Relaxed structures from a DFT study of NH2 adsorbed on Mo(321) precovered with 1.2 C6H6 per nm²

They can include metastable forms and reference structures, such as a clean host or a free molecule. Learned potentials proposed many of the starting structures, and made any amorphous part.

A slab (C12H14Mo99N), relaxed in rev-vdW-DF2 with the first 45 atoms held:
126
Lattice="13.6343 0 0 -5.9991 12.2436 0 0 0 25" pbc="T T F"
Mo 0 0 6
Mo 2.363 1.36 6
Mo 4.727 2.721 6
Mo 7.09 4.081 6
Mo 9.453 5.442 6
Mo -1.818 6.802 6
Mo 0.545 8.162 6
Mo 2.909 9.523 6
Mo 5.272 10.883 6
Mo 9.271 0.291 6.841
Mo 11.635 1.652 6.841
Mo 0.364 3.012 6.841
Mo 2.727 4.373 6.841
Mo 5.09 5.733 6.841
Mo 7.453 7.093 6.841
Mo -3.818 8.454 6.841
Mo -1.454 9.814 6.841
Mo 0.909 11.175 6.841
Mo 4.908 0.583 7.683
Mo 7.272 1.943 7.683
Mo 9.635 3.304 7.683
Mo -1.636 4.664 7.683
Mo 0.727 6.025 7.683
Mo 3.09 7.385 7.683
Mo 5.454 8.745 7.683
Mo 7.817 10.106 7.683
Mo -3.454 11.466 7.683
Mo 0.545 0.875 8.525
Mo 2.909 2.235 8.525
Mo 5.272 3.595 8.525
Mo 7.635 4.956 8.525
Mo 9.998 6.316 8.525
Mo -1.272 7.677 8.525
Mo 1.091 9.037 8.525
Mo 3.454 10.397 8.525
Mo 5.817 11.758 8.525
Mo 9.817 1.166 9.366
Mo 12.18 2.526 9.366
Mo 0.909 3.887 9.366
Mo 3.272 5.247 9.366
Mo 5.636 6.608 9.366
Mo 7.999 7.968 9.366
Mo -3.272 9.328 9.366
Mo -0.909 10.689 9.366
Mo 1.454 12.049 9.366
Mo 3.088 0.12 10.219
Mo 5.454 1.475 10.218
Mo 7.817 2.832 10.22
Mo 10.175 4.197 10.208
Mo -1.095 5.552 10.214
Mo 1.276 6.918 10.221
Mo 3.646 8.273 10.219
Mo 6.007 9.642 10.211
Mo -5.269 11.004 10.216
Mo 5.842 4.486 11.038
Mo 8.203 5.85 11.044
Mo 12.376 0.418 11.085
Mo 1.102 1.787 11.076
Mo 3.477 3.143 11.07
Mo -3.074 7.218 11.085
Mo -0.698 8.583 11.067
Mo 1.665 9.937 11.071
Mo 4.037 11.3 11.061
Mo 8.018 0.679 11.882
Mo 10.363 2.069 11.872
Mo -0.933 3.422 11.866
Mo 1.449 4.784 11.91
Mo 3.825 6.128 11.877
Mo 6.199 7.479 11.865
Mo 8.565 8.868 11.925
Mo -2.704 10.243 11.907
Mo -0.351 11.6 11.898
Mo 8.392 3.701 12.73
Mo 6.565 10.51 12.739
Mo 3.649 0.99 12.77
Mo 6.023 2.357 12.754
Mo 10.727 5.067 12.788
Mo -0.529 6.398 12.779
Mo 1.867 7.749 12.791
Mo 4.201 9.13 12.75
Mo -4.71 11.871 12.795
Mo 2.129 10.743 13.443
Mo 12.906 1.31 13.531
Mo 1.59 2.652 13.466
Mo 3.953 3.993 13.457
Mo 6.366 5.405 13.541
Mo -2.533 8.056 13.476
Mo -0.216 9.389 13.483
Mo 8.708 6.653 13.634
Mo 4.531 12.153 13.605
Mo 6.178 0.177 14.222
Mo 8.483 1.514 14.248
Mo 6.684 8.477 14.24
Mo -2.161 11.057 14.232
Mo 10.915 2.946 14.291
Mo -0.369 4.339 14.32
Mo 2.049 5.637 14.309
Mo 4.403 6.914 14.314
Mo -4.482 9.673 14.254
C 12.156 0.275 15.645
C 7.562 5.668 15.646
H 7.065 11.91 15.684
C 4.902 11.828 15.814
H 7.848 4.634 15.853
C 6.122 5.981 15.855
C 8.593 6.666 15.869
C 9.713 0.353 16.012
C 12.257 1.677 16.012
N 0.72 5.243 15.962
H 4.893 10.758 16.022
C 8.178 8.051 16.101
C 9.783 1.806 16.232
H 9.565 6.339 16.247
C 5.781 7.378 16.22
H -0.4 2.046 16.335
C 11.094 2.413 16.423
H 5.57 5.19 16.374
H 0.28 6.076 16.366
H 2.837 12.055 16.378
C 6.822 8.347 16.459
H 8.961 8.747 16.473
H 1.073 4.658 16.726
H 8.958 2.265 16.793
H 4.832 7.552 16.753
H 6.583 9.295 16.947
H 11.202 3.274 17.086

A slab (C12H14Mo99N), relaxed in rev-vdW-DF2 with the first 45 atoms held:
126
Lattice="13.6343 0 0 -5.9991 12.2436 0 0 0 25" pbc="T T F"
Mo 0 0 6
Mo 2.363 1.36 6
Mo 4.727 2.721 6
Mo 7.09 4.081 6
Mo 9.453 5.442 6
Mo -1.818 6.802 6
Mo 0.545 8.162 6
Mo 2.909 9.523 6
Mo 5.272 10.883 6
Mo 9.271 0.291 6.841
Mo 11.635 1.652 6.841
Mo 0.364 3.012 6.841
Mo 2.727 4.373 6.841
Mo 5.09 5.733 6.841
Mo 7.453 7.093 6.841
Mo -3.818 8.454 6.841
Mo -1.454 9.814 6.841
Mo 0.909 11.175 6.841
Mo 4.908 0.583 7.683
Mo 7.272 1.943 7.683
Mo 9.635 3.304 7.683
Mo -1.636 4.664 7.683
Mo 0.727 6.025 7.683
Mo 3.09 7.385 7.683
Mo 5.454 8.745 7.683
Mo 7.817 10.106 7.683
Mo -3.454 11.466 7.683
Mo 0.545 0.875 8.525
Mo 2.909 2.235 8.525
Mo 5.272 3.595 8.525
Mo 7.635 4.956 8.525
Mo 9.998 6.316 8.525
Mo -1.272 7.677 8.525
Mo 1.091 9.037 8.525
Mo 3.454 10.397 8.525
Mo 5.817 11.758 8.525
Mo 9.817 1.166 9.366
Mo 12.18 2.526 9.366
Mo 0.909 3.887 9.366
Mo 3.272 5.247 9.366
Mo 5.636 6.608 9.366
Mo 7.999 7.968 9.366
Mo -3.272 9.328 9.366
Mo -0.909 10.689 9.366
Mo 1.454 12.049 9.366
Mo 3.082 0.121 10.21
Mo 5.45 1.472 10.216
Mo 7.82 2.833 10.224
Mo 10.186 4.191 10.22
Mo -1.086 5.561 10.204
Mo 1.271 6.92 10.219
Mo 3.635 8.281 10.218
Mo 6.004 9.633 10.219
Mo -5.267 10.998 10.212
Mo 12.395 0.409 11.04
Mo 1.114 1.775 11.042
Mo 8.199 5.846 11.034
Mo -3.066 7.213 11.042
Mo 3.467 3.138 11.09
Mo 5.847 4.498 11.072
Mo -0.716 8.581 11.085
Mo 1.659 9.948 11.068
Mo 4.024 11.305 11.071
Mo 7.99 0.707 11.916
Mo 10.37 2.044 11.872
Mo -0.89 3.408 11.868
Mo 1.469 4.793 11.931
Mo 3.831 6.163 11.903
Mo 6.186 7.493 11.878
Mo 8.559 8.839 11.863
Mo -2.717 10.232 11.926
Mo -0.374 11.582 11.858
Mo 10.748 5.043 12.723
Mo 6.56 10.513 12.748
Mo -4.704 11.871 12.743
Mo 3.656 0.974 12.804
Mo 6.005 2.321 12.774
Mo 8.407 3.692 12.777
Mo -0.554 6.464 12.785
Mo 1.841 7.791 12.796
Mo 4.217 9.14 12.774
Mo 12.917 1.343 13.549
Mo 4 3.979 13.479
Mo 6.32 5.33 13.462
Mo 8.726 6.766 13.526
Mo -0.178 9.467 13.466
Mo 2.14 10.789 13.472
Mo 4.492 12.149 13.452
Mo 1.622 2.576 13.619
Mo -2.571 8.014 13.644
Mo -0.422 4.431 14.25
Mo -4.615 9.824 14.236
Mo 6.171 0.209 14.326
Mo 8.597 1.565 14.298
Mo 10.942 2.816 14.303
Mo 2.048 5.606 14.25
Mo 4.406 6.988 14.25
Mo 6.738 8.279 14.295
Mo -2.112 11.052 14.266
C 9.905 7.014 15.648
C 0.473 1.666 15.654
H 10.195 5.979 15.847
C 8.464 7.318 15.841
H 0.781 0.645 15.886
N 7.28 1.114 15.945
C 12.657 1.952 15.852
C 1.476 2.692 15.866
C -2.705 8.018 15.871
C 1.033 4.069 16.115
C -3.127 9.402 16.102
C -1.344 3.342 16.223
H -1.729 7.699 16.247
C 8.113 8.715 16.2
H 2.454 2.386 16.252
H 12.122 1.153 16.38
H 6.816 1.921 16.377
H 7.91 6.525 16.354
C -0.329 4.329 16.479
H 1.8 4.775 16.498
C -4.487 9.688 16.453
H -2.351 10.101 16.479
H 7.625 0.501 16.69
H 11.328 3.495 16.741
H 7.159 8.887 16.726
H -4.739 10.635 16.938
H -0.599 5.276 16.952

A slab (C12H14Mo99N), relaxed in rev-vdW-DF2 with the first 45 atoms held:
126
Lattice="13.6343 0 0 -5.9991 12.2436 0 0 0 25" pbc="T T F"
Mo 0 0 6
Mo 2.363 1.36 6
Mo 4.727 2.721 6
Mo 7.09 4.081 6
Mo 9.453 5.442 6
Mo -1.818 6.802 6
Mo 0.545 8.162 6
Mo 2.909 9.523 6
Mo 5.272 10.883 6
Mo 9.271 0.291 6.841
Mo 11.635 1.652 6.841
Mo 0.364 3.012 6.841
Mo 2.727 4.373 6.841
Mo 5.09 5.733 6.841
Mo 7.453 7.093 6.841
Mo -3.818 8.454 6.841
Mo -1.454 9.814 6.841
Mo 0.909 11.175 6.841
Mo 4.908 0.583 7.683
Mo 7.272 1.943 7.683
Mo 9.635 3.304 7.683
Mo -1.636 4.664 7.683
Mo 0.727 6.025 7.683
Mo 3.09 7.385 7.683
Mo 5.454 8.745 7.683
Mo 7.817 10.106 7.683
Mo -3.454 11.466 7.683
Mo 0.545 0.875 8.525
Mo 2.909 2.235 8.525
Mo 5.272 3.595 8.525
Mo 7.635 4.956 8.525
Mo 9.998 6.316 8.525
Mo -1.272 7.677 8.525
Mo 1.091 9.037 8.525
Mo 3.454 10.397 8.525
Mo 5.817 11.758 8.525
Mo 9.817 1.166 9.366
Mo 12.18 2.526 9.366
Mo 0.909 3.887 9.366
Mo 3.272 5.247 9.366
Mo 5.636 6.608 9.366
Mo 7.999 7.968 9.366
Mo -3.272 9.328 9.366
Mo -0.909 10.689 9.366
Mo 1.454 12.049 9.366
Mo 3.089 0.115 10.216
Mo 5.454 1.471 10.226
Mo 7.816 2.837 10.223
Mo 10.182 4.195 10.211
Mo -1.09 5.562 10.207
Mo 1.273 6.921 10.22
Mo 3.64 8.27 10.215
Mo 6.004 9.637 10.209
Mo -5.277 10.996 10.219
Mo 12.39 0.412 11.04
Mo 1.111 1.772 11.044
Mo 5.835 4.487 11.04
Mo 8.196 5.85 11.039
Mo 3.467 3.136 11.092
Mo -3.078 7.21 11.082
Mo -0.702 8.589 11.065
Mo 1.662 9.947 11.07
Mo 4.039 11.299 11.069
Mo 8.018 0.709 11.892
Mo 10.372 2.055 11.876
Mo -0.894 3.409 11.865
Mo 1.455 4.792 11.928
Mo 3.823 6.133 11.881
Mo 6.197 7.488 11.874
Mo 8.55 8.861 11.923
Mo -2.73 10.216 11.851
Mo -0.358 11.591 11.919
Mo 8.401 3.683 12.745
Mo 3.63 0.967 12.779
Mo 6.023 2.346 12.781
Mo 10.718 5.067 12.764
Mo -0.534 6.451 12.777
Mo 1.868 7.77 12.792
Mo 4.204 9.128 12.762
Mo 6.567 10.545 12.772
Mo -4.68 11.839 12.76
Mo 12.909 1.34 13.529
Mo 3.989 4.001 13.456
Mo 6.367 5.415 13.536
Mo -2.541 8.103 13.469
Mo -0.22 9.432 13.469
Mo 2.131 10.765 13.48
Mo 4.5 12.139 13.464
Mo 1.611 2.57 13.626
Mo 8.708 6.643 13.623
Mo 8.58 1.514 14.234
Mo -0.444 4.395 14.246
Mo 6.229 0.186 14.286
Mo 10.932 2.833 14.305
Mo 2.058 5.601 14.261
Mo 4.403 6.935 14.323
Mo 6.665 8.499 14.251
Mo -4.465 9.687 14.252
Mo -2.176 11.099 14.328
C 0.459 1.576 15.64
C 7.568 5.681 15.642
H 0.756 0.545 15.85
C 12.651 1.878 15.846
C 6.129 5.988 15.849
C 1.48 2.585 15.858
H 7.863 4.65 15.855
C 8.591 6.69 15.853
N -1.082 12.007 15.949
C 1.054 3.968 16.093
C 8.169 8.072 16.099
C -1.335 3.271 16.217
H 9.57 6.369 16.224
C 5.78 7.382 16.219
H 2.451 2.269 16.251
H 4.48 0.58 16.388
H 12.102 1.081 16.359
H 5.578 5.192 16.363
C -0.303 4.248 16.459
H 1.831 4.668 16.468
C 6.814 8.355 16.466
H 8.949 8.77 16.47
H 4.827 7.553 16.75
H -0.73 11.394 16.692
H 11.348 3.436 16.751
H -0.556 5.204 16.924
H 6.562 9.309 16.936

A slab (C12H14Mo99N), relaxed in rev-vdW-DF2 with the first 45 atoms held:
126
Lattice="13.6343 0 0 -5.9991 12.2436 0 0 0 25" pbc="T T F"
Mo 0 0 6
Mo 2.363 1.36 6
Mo 4.727 2.721 6
Mo 7.09 4.081 6
Mo 9.453 5.442 6
Mo -1.818 6.802 6
Mo 0.545 8.162 6
Mo 2.909 9.523 6
Mo 5.272 10.883 6
Mo 9.271 0.291 6.841
Mo 11.635 1.652 6.841
Mo 0.364 3.012 6.841
Mo 2.727 4.373 6.841
Mo 5.09 5.733 6.841
Mo 7.453 7.093 6.841
Mo -3.818 8.454 6.841
Mo -1.454 9.814 6.841
Mo 0.909 11.175 6.841
Mo 4.908 0.583 7.683
Mo 7.272 1.943 7.683
Mo 9.635 3.304 7.683
Mo -1.636 4.664 7.683
Mo 0.727 6.025 7.683
Mo 3.09 7.385 7.683
Mo 5.454 8.745 7.683
Mo 7.817 10.106 7.683
Mo -3.454 11.466 7.683
Mo 0.545 0.875 8.525
Mo 2.909 2.235 8.525
Mo 5.272 3.595 8.525
Mo 7.635 4.956 8.525
Mo 9.998 6.316 8.525
Mo -1.272 7.677 8.525
Mo 1.091 9.037 8.525
Mo 3.454 10.397 8.525
Mo 5.817 11.758 8.525
Mo 9.817 1.166 9.366
Mo 12.18 2.526 9.366
Mo 0.909 3.887 9.366
Mo 3.272 5.247 9.366
Mo 5.636 6.608 9.366
Mo 7.999 7.968 9.366
Mo -3.272 9.328 9.366
Mo -0.909 10.689 9.366
Mo 1.454 12.049 9.366
Mo 3.094 0.116 10.211
Mo 5.466 1.467 10.225
Mo 7.825 2.841 10.212
Mo 10.184 4.196 10.212
Mo -1.09 5.561 10.215
Mo 1.274 6.919 10.218
Mo 3.634 8.277 10.223
Mo 5.998 9.637 10.216
Mo -5.284 10.999 10.208
Mo 1.656 9.934 11.046
Mo 12.373 0.415 11.083
Mo 1.117 1.778 11.06
Mo 3.488 3.135 11.074
Mo 5.854 4.494 11.062
Mo 8.198 5.867 11.087
Mo -3.076 7.211 11.068
Mo -0.701 8.583 11.066
Mo 4.017 11.293 11.05
Mo -2.743 10.209 11.834
Mo 8.015 0.676 11.869
Mo 10.385 2.07 11.921
Mo -0.883 3.438 11.901
Mo 1.468 4.797 11.895
Mo 3.842 6.122 11.882
Mo 6.183 7.507 11.873
Mo 8.544 8.882 11.915
Mo -0.375 11.566 11.912
Mo 8.386 3.693 12.739
Mo 4.198 9.147 12.731
Mo 3.67 0.948 12.774
Mo 6.017 2.313 12.767
Mo 10.75 5.071 12.787
Mo -0.531 6.435 12.775
Mo 1.844 7.799 12.756
Mo 6.53 10.511 12.793
Mo -4.684 11.847 12.778
Mo 3.947 3.94 13.45
Mo 12.926 1.252 13.464
Mo 1.609 2.587 13.477
Mo 8.727 6.718 13.534
Mo -2.57 8.094 13.459
Mo -0.231 9.44 13.451
Mo 6.354 5.339 13.608
Mo 2.154 10.863 13.558
Mo 4.509 12.095 13.651
Mo 10.996 2.876 14.246
Mo -0.345 4.25 14.232
Mo 1.998 5.611 14.22
Mo 4.307 6.956 14.248
Mo -4.494 9.74 14.233
Mo 8.512 1.65 14.253
Mo 6.694 8.361 14.281
Mo -2.207 11.06 14.323
Mo 6.21 0.162 14.388
C 7.986 5.721 15.638
C 3.397 11.038 15.649
H 8.894 5.112 15.689
C 6.732 5.027 15.819
H 3.636 9.986 15.82
C 1.987 11.422 15.902
C 4.489 11.975 15.857
C 10.151 1.137 16.047
H 6.731 3.96 16.043
C 5.544 5.795 16.017
C 8.088 7.127 15.996
N -1.213 11.948 15.975
C 5.613 7.249 16.233
H 5.455 11.602 16.206
C 7.726 0.592 16.264
H 9.065 7.5 16.317
H 4.279 0.511 16.356
C 8.822 1.517 16.436
H 10.978 1.801 16.379
H 4.666 5.257 16.385
C 6.924 7.861 16.412
H 1.413 10.656 16.435
H 4.792 7.708 16.799
H -0.922 11.347 16.754
H 6.838 0.82 16.859
H 8.659 2.464 16.957
H 7.033 8.729 17.066

A slab (C12H12Mo99), relaxed in rev-vdW-DF2 with the first 45 atoms held:
123
Lattice="13.6343 0 0 -5.9991 12.2436 0 0 0 25" pbc="T T F"
Mo 0 0 6
Mo 2.363 1.36 6
Mo 4.727 2.721 6
Mo 7.09 4.081 6
Mo 9.453 5.442 6
Mo -1.818 6.802 6
Mo 0.545 8.162 6
Mo 2.909 9.523 6
Mo 5.272 10.883 6
Mo 9.271 0.291 6.841
Mo 11.635 1.652 6.841
Mo 0.364 3.012 6.841
Mo 2.727 4.373 6.841
Mo 5.09 5.733 6.841
Mo 7.453 7.093 6.841
Mo -3.818 8.454 6.841
Mo -1.454 9.814 6.841
Mo 0.909 11.175 6.841
Mo 4.908 0.583 7.683
Mo 7.272 1.943 7.683
Mo 9.635 3.304 7.683
Mo -1.636 4.664 7.683
Mo 0.727 6.025 7.683
Mo 3.09 7.385 7.683
Mo 5.454 8.745 7.683
Mo 7.817 10.106 7.683
Mo -3.454 11.466 7.683
Mo 0.545 0.875 8.525
Mo 2.909 2.235 8.525
Mo 5.272 3.595 8.525
Mo 7.635 4.956 8.525
Mo 9.998 6.316 8.525
Mo -1.272 7.677 8.525
Mo 1.091 9.037 8.525
Mo 3.454 10.397 8.525
Mo 5.817 11.758 8.525
Mo 9.817 1.166 9.366
Mo 12.18 2.526 9.366
Mo 0.909 3.887 9.366
Mo 3.272 5.247 9.366
Mo 5.636 6.608 9.366
Mo 7.999 7.968 9.366
Mo -3.272 9.328 9.366
Mo -0.909 10.689 9.366
Mo 1.454 12.049 9.366
Mo 3.094 0.12 10.215
Mo 5.454 1.476 10.218
Mo 7.82 2.837 10.218
Mo 10.189 4.192 10.22
Mo -1.084 5.563 10.204
Mo 1.274 6.917 10.217
Mo 3.638 8.279 10.215
Mo 6.008 9.632 10.217
Mo -5.262 10.998 10.21
Mo 12.394 0.408 11.039
Mo 1.116 1.776 11.042
Mo 8.2 5.847 11.036
Mo -3.065 7.215 11.041
Mo 3.465 3.141 11.092
Mo 5.844 4.499 11.071
Mo -0.711 8.587 11.087
Mo 1.663 9.944 11.067
Mo 4.028 11.299 11.069
Mo 8.015 0.72 11.904
Mo 10.37 2.042 11.877
Mo -0.886 3.406 11.868
Mo 1.468 4.792 11.936
Mo 3.833 6.162 11.905
Mo 6.186 7.494 11.88
Mo 8.563 8.841 11.862
Mo -2.706 10.235 11.931
Mo -0.337 11.605 11.912
Mo 10.744 5.047 12.717
Mo 6.566 10.514 12.748
Mo -4.705 11.877 12.74
Mo 3.637 0.995 12.806
Mo 6.009 2.348 12.778
Mo 8.398 3.717 12.764
Mo -0.557 6.464 12.782
Mo 1.843 7.786 12.796
Mo 4.218 9.14 12.778
Mo 12.915 1.342 13.547
Mo 3.998 3.99 13.482
Mo 6.324 5.341 13.462
Mo 8.727 6.772 13.527
Mo -0.171 9.429 13.482
Mo 2.156 10.76 13.487
Mo 4.504 12.131 13.454
Mo 1.619 2.573 13.631
Mo -2.566 8.013 13.648
Mo 6.201 0.173 14.234
Mo 8.574 1.546 14.232
Mo -0.435 4.425 14.245
Mo -4.604 9.83 14.235
Mo 10.926 2.816 14.289
Mo 2.04 5.607 14.254
Mo 4.401 6.992 14.254
Mo 6.74 8.285 14.297
Mo -2.127 11.044 14.255
C 9.901 7.011 15.647
C 0.457 1.656 15.66
C 12.64 1.937 15.85
H 10.186 5.976 15.85
C 8.462 7.323 15.844
H 0.764 0.634 15.89
C 1.46 2.682 15.874
C -2.704 8.01 15.874
C 1.015 4.058 16.118
C -3.119 9.395 16.105
C -1.364 3.33 16.208
C 8.118 8.721 16.202
H 2.436 2.377 16.263
H -1.731 7.686 16.255
H 12.106 1.141 16.379
H 7.905 6.532 16.357
C -0.35 4.318 16.471
H 1.778 4.764 16.507
C -4.478 9.69 16.452
H -2.339 10.089 16.481
H 11.306 3.486 16.722
H 7.165 8.898 16.729
H -0.624 5.265 16.942
H -4.724 10.637 16.937
